MgO (magnesia) [Fm-3m], O primary knock-on atom (PKA), 184-atom simulation box at 0 K, individual trajectory at recoil energy 24.8 eV, 6 bonded Mg neighbours, impulse along [-0.24 -0.73 1] at 37° to the direction towards one of them, O atom 2.9 Å forward along the recoil axis and 0.7 Å off it by r2SCAN molecular dynamics (remark: an atom ends near the limit at which its site counts as vacant) => number of magnesium vacancies remaining 0.00, number of oxygen vacancies remaining 1